First-principles data

At the DFT-PBEsol level, orthorhombic Sr4SeTe3 (Cmmm) shows a formation energy of -1.81 eV per atom.

At the r²SCAN+SOC level, AgAuSn (R-3m) (remark: doubtful: it includes the strain energy of another functional's geometry) shows a formation energy of -0.02 eV per atom.

According to RPA@r²SCAN, rhombohedral La2NiSn (R3m) has a formation energy of -0.39 eV per atom.

According to DFT-HSE06, orthorhombic Ni2Si (dinickel silicide) (Pmmn) (remark: doubtful: it includes the strain energy of another functional's geometry) has a formation energy of -0.51 eV per atom. In experiments on Ni2Si (anti-PbCl2 type, low-temperature form, Pnma), the formation enthalpy is -132 kJ/mol (298 K).

At the DFT-HSE06 level, cubic CaYCdAg (F-43m) shows a formation energy of -0.31 eV per atom.

At the DFT-PBEsol level, tetragonal Mg3Cd3Zn2O8 (P4mm) shows a formation energy of -1.70 eV per atom.

At the PET-OMat-S (machine-learned potential) level, In3Pb (Pm-3m) shows a formation energy of 0.00 eV per atom.

At the DFT-HSE06 level, orthorhombic Hf2CuB2 (Cmmm) (remark: doubtful: it includes the strain energy of another functional's geometry) shows a formation energy of -0.66 eV per atom.

At the DFT-r2SCAN level, monoclinic CsRbLiSb (P21/m) shows a formation energy of -0.62 eV per atom.

According to DFT-PBEsol, cubic Pt7Pd (Fm-3m) has a formation energy of -0.02 eV per atom.

At the MS2 level, monoclinic Na2Al2STeSe2 (C2) (remark: doubtful: it includes the strain energy of another functional's geometry) shows a formation energy of -1.10 eV per atom.

According to DFT-PBEsol, hexagonal Ca2Zn2Sb2O (P63/mmc) has a formation energy of -1.09 eV per atom.